Calculations on the (100) surface of Au6Ag2In [C2/m] (8.7 Å film) with SevenNet-l3i5 (machine-learned potential) yield a specific surface energy of 0.83 J/m².
With HSE06, we obtain for the (10-11) facet of manganese monogermanide (MnGe) [P6/mmm] (film 10.8 angstroms in thickness) (remark: doubtful: it includes the strain energy of another functional's geometry) a specific surface energy of 0.97 J/m².
With HISS, we obtain for the (10-10) surface of Sc4RhAu2Ag [R-3m] (5.4 Å film) (remark: doubtful: it includes the strain energy of another functional's geometry) a specific surface energy of 1.39 J/m².
With r2SCAN, we obtain for SrAu2SiSe4(010) [I222] (film 7.7 angstroms in thickness) a specific surface energy of 0.37 J/m².
With HSE06, we obtain for the (100) surface of VHfTaO6 [P42nm] (7.1 Å film) a specific surface energy of 1.26 J/m².
Calculations on SrRhO6I(11-20) [P312] (film 5.2 angstroms in thickness) with r2SCAN yield a specific surface energy of 0.88 J/m².
With r2SCAN, we obtain for Mg3Y3Au2Cu(10-10) [P-62m] (film 19.6 angstroms in thickness) a specific surface energy of 1.32 J/m².
Calculations on CrIr2Rh(010) [Ama2] (film 9.3 angstroms in thickness) with r2SCAN yield a specific surface energy of 2.60 J/m².
With r2SCAN, we obtain for the (001) surface of Ta3Al2C [P4132] (8.8 Å film) a specific surface energy of 3.01 J/m².
Calculations on the (100) surface of KMnTe2 [I-4m2] (6.4 Å film) with vdW-DF-C09 (remark: doubtful: it includes the strain energy of another functional's geometry) yield a specific surface energy of 0.60 J/m².
With PBEsol, we obtain for Zr6C3N2(110) [C2/m] (film 4.7 angstroms in thickness) a specific surface energy of 2.63 J/m².
With HSE06, we obtain for FeCoPtNi(100) [I-4m2] (film 5.5 angstroms in thickness) (remark: doubtful: it includes the strain energy of another functional's geometry) a specific surface energy of 1.82 J/m².
Calculations on the (010) surface of Ca2MgS3 [Immm] (13.8 Å film) with WC yield a specific surface energy of 0.51 J/m².
With HSE12, we obtain for Cu2HgGeSe2Te2(110) [Fmm2] (film 14.9 angstroms in thickness) (remark: doubtful: it includes the strain energy of another functional's geometry) a specific surface energy of 0.49 J/m².
Calculations on BaRuPtO6(11-20) [P312] (film 10.5 angstroms in thickness) with HSE06 (remark: doubtful: it includes the strain energy of another functional's geometry) yield a specific surface energy of 0.61 J/m².
With LDA, we obtain for the (10-10) surface of UPdGa [P-62m] (5.9 Å film) (remark: doubtful: it includes the strain energy of another functional's geometry) a specific surface energy of 1.99 J/m².
With r2SCAN+SOC, we obtain for AuInSb(11-20) [P3m1] (film 6.1 angstroms in thickness) (remark: doubtful: it includes the strain energy of another functional's geometry) a specific surface energy of 0.54 J/m².
With r2SCAN, we obtain for rock salt yttrium monosulfide(001) [Fm-3m] (film 8.2 angstroms in thickness) a specific surface energy of 0.65 J/m².
Calculations on Zn3S2Se(10-10) [P31m] (film 17.3 angstroms in thickness) with HSE06 yield a specific surface energy of 0.35 J/m².
With r2SCAN+rVV10+SOC, we obtain for ordered Cd0.5Hg0.5S(100) [P-4m2] (film 10.4 angstroms in thickness) (remark: doubtful: it includes the strain energy of another functional's geometry) a specific surface energy of 0.47 J/m².
Calculations on Pd2Au8Ag(100) [C2/m] (film 14.0 angstroms in thickness) with HSE06 (remark: doubtful: it includes the strain energy of another functional's geometry) yield a specific surface energy of 1.26 J/m².
With SevenNet-0 (machine-learned potential), we obtain for MgLa2NbO6(11-20) [R-3] (film 8.6 angstroms in thickness) a specific surface energy of 0.74 J/m².
Calculations on Ca8PtIn2(001) [C2/m] (film 20.2 angstroms in thickness) with AM05 (remark: doubtful: it includes the strain energy of another functional's geometry) yield a specific surface energy of 0.88 J/m².
With PBEsol, we obtain for the (100) surface of VCrFe [P4/nmm] (7.1 Å film) (remark: doubtful) a specific surface energy of 3.40 J/m².